Computed values

crystal  case  functional  remark  result
solid Sr(C9H10BN6)2 (C9H10BN6 has SMILES c1cnn([BH-](n2cccn2)n2cccn2)c1)  crystalline molecular solid, P21/c symmetry, primitive-cell Z = 4  r2SCAN+rVV10//rev-vdW-DF2  the same calculation in rev-vdW-DF2 missed its lab check on differences between like compounds  vibrationless sublimation energy Δ_subE at 0 K 170.8 kJ/mol; sublimation enthalpy at 298 K, estimated as the static lattice energy magnitude minus 2RT 165.9 kJ/mol
solid Zr(C4H14NSi2)(OiPr)(C5H5)2 (C4H14NSi2 has SMILES C[SiH](C)[N-][SiH](C)C)  ordered model of a disordered molecular solid, P21/c symmetry, primitive-cell Z = 4  PBE0-D4//rev-vdW-DF2  the same calculation in rev-vdW-DF2 missed its lab check on differences between like compounds  vibrationless sublimation energy Δ_subE at 0 K 103.8 kJ/mol; sublimation enthalpy at 298 K, estimated as the static lattice energy magnitude minus 2RT 98.8 kJ/mol; ΔE_disp (D4 part of the static sublimation energy) 118.1 kJ/mol
solid Ta(C7H7)(C5H4Me) (C7H7 has SMILES C1=CC=C[CH-]C=C1)  crystalline molecular solid, P21/c symmetry, primitive-cell Z = 4  r2SCAN+rVV10//rev-vdW-DF2  the same calculation in rev-vdW-DF2 missed its lab check on differences between like compounds  vibrationless sublimation energy Δ_subE at 0 K 111.2 kJ/mol; sublimation enthalpy at 298 K, estimated as the static lattice energy magnitude minus 2RT 106.2 kJ/mol
solid Hf(BH4)4  molecular crystal, space group P-43m, 1 formula unit per primitive cell, hypothetical packing copied from the Zr analogue  r2SCAN-D4//rev-vdW-DF2  the same calculation in rev-vdW-DF2 missed its lab check on differences between like compounds; the crystal has an imaginary mode  vibrationless sublimation energy Δ_subE at 0 K 45.4 kJ/mol; latent heat of sublimation at 298 K 41.2 kJ/mol; ΔE_disp (D4 part of the static sublimation energy) 33.0 kJ/mol
solid Fe(C7H16N3)2(tmeda) (C7H16N3 has SMILES CC(C)[N-]N=NC(C)(C)C)  crystalline molecular solid, C2/c symmetry, primitive-cell Z = 2  r2SCAN-D4//rev-vdW-DF2  the same calculation in rev-vdW-DF2 missed its lab check on differences between like compounds  vibrationless sublimation energy Δ_subE at 0 K 129.3 kJ/mol; sublimation enthalpy at 298 K, estimated as the static lattice energy magnitude minus 2RT 124.3 kJ/mol; ΔE_disp (D4 part of the static sublimation energy) 88.9 kJ/mol
solid Fe(C7H7O)2 (C7H7O has SMILES CC([O-])=C1C=CC=C1)  crystalline molecular solid, P21/c symmetry, primitive-cell Z = 4  r2SCAN+rVV10//rev-vdW-DF2  the same calculation in rev-vdW-DF2 missed its lab check on differences between like compounds  vibrationless sublimation energy Δ_subE at 0 K 140.9 kJ/mol; latent heat of sublimation at 298 K 134.4 kJ/mol
sublimation 1/4 Cu4(C6H15SSi)4(s) → CuC6H15SSi(g) (C6H15SSi has SMILES CC(C)(C)[Si](C)(C)[S-])  crystalline molecular solid, P-1 symmetry, primitive-cell Z = 2  rev-vdW-DF2  this method missed its lab check on differences between like compounds; this functional's sublimation energies depend on the pseudopotentials  vibrationless sublimation energy Δ_subE at 0 K 262.1 kJ/mol; sublimation enthalpy at 298 K, estimated as the static lattice energy magnitude minus 2RT 257.2 kJ/mol
sublimation Cu3(C5ClF6N2)3(s) → Cu3(C5ClF6N2)3(g) (C5ClF6N2 has SMILES FC(F)(F)c1n[n-]c(C(F)(F)F)c1Cl)  ordered model of a disordered molecular solid, P-1 symmetry, primitive-cell Z = 2  r2SCAN-D4//rev-vdW-DF2  the same calculation in rev-vdW-DF2 missed its lab check on differences between like compounds  vibrationless sublimation energy Δ_subE at 0 K 177.6 kJ/mol; sublimation enthalpy at 298 K, estimated as the static lattice energy magnitude minus 2RT 172.6 kJ/mol; ΔE_disp (D4 part of the static sublimation energy) 111.9 kJ/mol
solid Ga(C11H22N3Si2)(Me)2 (C11H22N3Si2 has SMILES C[Si](C)(C)[N-]c1cccc(N[Si](C)(C)C)n1)  P21/c molecular solid, 4 f.u. in each primitive cell, hypothetical packing borrowed from the analogous aluminum compound  rev-vdW-DF2  this method missed its lab check on differences between like compounds; this functional's sublimation energies depend on the pseudopotentials  vibrationless sublimation energy Δ_subE at 0 K 117.4 kJ/mol; sublimation enthalpy at 298 K, estimated as the static lattice energy magnitude minus 2RT 112.5 kJ/mol; negative of the intermolecular lattice energy 122.3 kJ/mol; conformational energy change from the in-crystal to the relaxed gas-phase geometry -4.9 kJ/mol
solid Hf(C5H5)2(OMe)Cl  molecular crystal, space group Pbca, 8 formula units per primitive cell, hypothetical packing copied from the Ti analogue  rev-vdW-DF2  this method missed its lab check on differences between like compounds; this functional's sublimation energies depend on the pseudopotentials  vibrationless sublimation energy Δ_subE at 0 K 112.8 kJ/mol; sublimation enthalpy at 298 K, estimated as the static lattice energy magnitude minus 2RT 107.8 kJ/mol; negative of the intermolecular lattice energy 117.4 kJ/mol; conformational energy change from the in-crystal to the relaxed gas-phase geometry -4.6 kJ/mol
sublimation Ti2(C6H12O2)2(dmae)4(s) → Ti2(C6H12O2)2(dmae)4(g) (C6H12O2 has SMILES CC(C)([O-])C(C)(C)[O-])  crystalline molecular solid, P-1 symmetry, primitive-cell Z = 1  PBE0-D4//rev-vdW-DF2  the same calculation in rev-vdW-DF2 missed its lab check on differences between like compounds  vibrationless sublimation energy Δ_subE at 0 K 142.8 kJ/mol; sublimation enthalpy at 298 K, estimated as the static lattice energy magnitude minus 2RT 137.9 kJ/mol; ΔE_disp (D4 part of the static sublimation energy) 172.0 kJ/mol
solid Sn(C17H31N2)Cl (C17H31N2 has SMILES CCCCC(=NC1CCCCC1)[N-]C1CCCCC1)  molecular crystal, space group Cmc21, 2 formula units per primitive cell  r2SCAN-D4//rev-vdW-DF2  the same calculation in rev-vdW-DF2 missed its lab check on differences between like compounds  vibrationless sublimation energy Δ_subE at 0 K 124.4 kJ/mol; sublimation enthalpy at 298 K, estimated as the static lattice energy magnitude minus 2RT 119.4 kJ/mol; ΔE_disp (D4 part of the static sublimation energy) 83.2 kJ/mol
solid Mo(C10H9)(allyl)(CO)2 (C10H9 has SMILES Cc1cc2cccc[c-]2c1)  molecular crystal, space group P21/c, 4 formula units per primitive cell  rev-vdW-DF2  this method missed its lab check on differences between like compounds; this functional's sublimation energies depend on the pseudopotentials  vibrationless sublimation energy Δ_subE at 0 K 111.9 kJ/mol; sublimation enthalpy at 298 K, estimated as the static lattice energy magnitude minus 2RT 106.9 kJ/mol; negative of the intermolecular lattice energy 115.6 kJ/mol; conformational energy change from the in-crystal to the relaxed gas-phase geometry -3.7 kJ/mol
solid Al(C9H21Si2)3 (C9H21Si2 has SMILES C[Si](C)(C)C=C[CH-][Si](C)(C)C)  molecular crystal, space group P-1, 2 formula units per primitive cell  rev-vdW-DF2  this method missed its lab check on differences between like compounds; this functional's sublimation energies depend on the pseudopotentials  vibrationless sublimation energy Δ_subE at 0 K 167.3 kJ/mol; sublimation enthalpy at 298 K, estimated as the static lattice energy magnitude minus 2RT 162.4 kJ/mol; negative of the intermolecular lattice energy 180.4 kJ/mol; conformational energy change from the in-crystal to the relaxed gas-phase geometry -13.1 kJ/mol
solid Al(C9H19N)(C3HF6O)3 (C9H19N has SMILES CC1(C)CCCC(C)(C)N1, C3HF6O has SMILES [O-]C(C(F)(F)F)C(F)(F)F)  molecular crystal, space group P21/c, 4 formula units per primitive cell, hypothetical packing copied from the In analogue  r2SCAN+rVV10//rev-vdW-DF2  the same calculation in rev-vdW-DF2 missed its lab check on differences between like compounds  vibrationless sublimation energy Δ_subE at 0 K 155.1 kJ/mol; sublimation enthalpy at 298 K, estimated as the static lattice energy magnitude minus 2RT 150.1 kJ/mol
Ru(C11H16N)2(s)  molecular crystal, space group P21212, 2 formula units per primitive cell, hypothetical packing copied from the Fe analogue  r2SCAN-D4//rev-vdW-DF2  the same calculation in rev-vdW-DF2 missed its lab check on differences between like compounds  vibrationless sublimation energy Δ_subE at 0 K 116.1 kJ/mol; sublimation enthalpy at 298 K, estimated as the static lattice energy magnitude minus 2RT 111.1 kJ/mol; ΔE_disp (D4 part of the static sublimation energy) 82.6 kJ/mol